r2SCAN+rVV10 + harmonic transition-state theory on rescaled r2SCAN geometries and vibrations run on tantalum(III) nitride (TaN) [P6̄m2], interstitial F (Fᵢ) diffusion, ∥ [001], fastest axis (remark: not checked against measurements; a lower path may have been missed) finished: log10 of the diffusivity in m²/s (100 °C) = -57.1, log10 of the diffusivity in m²/s (400 °C) = -34.3, log10 of the diffusivity in m²/s (800 °C) = -23.7, activation energy of diffusion (Arrhenius slope at 400 °C) = 3.79 eV, log10 of the diffusion prefactor D0 in m²/s (400 °C) = -5.9